Calculated properties

compound & symmetry & case & functional & remark & result \\
\hline
amorphous Ga-Zn mixed oxide with a molar Ga-to-Zn ratio of 1:5 & - & Ga atom (neighbours O at 1.81, 1.84, 1.86 and 1.89 Å; nearest metal Zn at 2.83 Å; 3.3 Å from the defect) at interstitial H (charge 0; as H on metal; nearest metals Zn at 1.6 Å, Zn at 1.7 Å, Zn at 2.6 Å, Zn at 2.7 Å and Ga at 3.3 Å) & HSE06 on r2SCAN geometries & a learned potential made the glass; the structure isn't a minimum in HSE06; this form is never the stable one in HSE06 & net s spin on the atom (in its PAW sphere) -0.001 electrons; net p spin on the atom (in its PAW sphere) -0.002 electrons; net d spin on the atom (in its PAW sphere) 0.001 electrons \\
TiC & Fm-3m & randomly placed O atoms on C sites, 5.8 per 100 lattice sites, or 12% of the C sites & PBEsol & - & shortest distance from O to the nearest O 2.86 Å; shortest distance from O to the nearest C 2.94 Å; shortest distance from O to the nearest Ti 2.03 Å; shortest distance from C to the nearest C 2.97 Å; shortest distance from C to the nearest Ti 1.96 Å; shortest distance from Ti to the nearest Ti 2.91 Å \\
isolated neutral Cd–Ba diatomic system & - & in the lowest electronic state located & scalar-relativistic r2SCAN & - & highest occupied orbital energy (0.8 Å apart) -3.51 eV; highest occupied orbital energy (0.9 Å apart) -2.33 eV; highest occupied orbital energy (1 Å apart) -2.75 eV; highest occupied orbital energy (1.1 Å apart) -3.06 eV; highest occupied orbital energy (1.2 Å apart) -3.22 eV; highest occupied orbital energy (1.3 Å apart) -3.28 eV \\
1T-HfSe$_{2}$ monolayer, free-standing, with adjacent upper-face and lower-face Se vacancies at minimum separation and one Ag atom & - & at the relaxed adatom position & r2SCAN+rVV10 & the spin state depends on the k-mesh & Hirshfeld moment of Ag 0.01 μB; net spin moment 1 μB \\
gaseous Hf(OOSi(OSiH3)3)I3 & - & - & ωB97X-D3(BJ) & - & dipole moment 4.92 D \\
silicon-I & - & substitutional N (NSi), charge +1, Td symmetry, atom: the defect's N, with 4 Si as neighbours & r²SCAN & - & single-atom (Einstein) wavenumber (stiffest axis, with all other atoms held) 422 cm-1; single-atom (Einstein) wavenumber (middle axis, with all other atoms held) 421 cm-1; single-atom (Einstein) wavenumber (softest axis, with all other atoms held) 413 cm-1; single-atom (Einstein) wavenumber (stiffest axis, with all other atoms held, 64-site cell, one k-point) 417 cm-1 \\
AlH$_{2}$ on Pt(111) & - & - & r2SCAN+rVV10//rev-vdW-DF2 & the same calculation in rev-vdW-DF2 missed its lab check; a bond is so stretched that an adsorbate may be little more than its pieces & formation energy (against Al(s) and H2(g)) -2.34 eV \\
wurtzite AlN with Ca on 6.25% of the cation sites and compensating vacancies on 2.08% of the N sites & - & stress-free, one quasi-random Al45Ca3N47 cell, single domain & r2SCAN+rVV10 & this method missed its lab check & piezoelectric constant d33 9.9 pm/V; piezoelectric constant d31 -2.5 pm/V; piezoelectric constant d15 -3.2 pm/V; piezoelectric constant d33,f of a clamped film (along c) 8.33 pm/V \\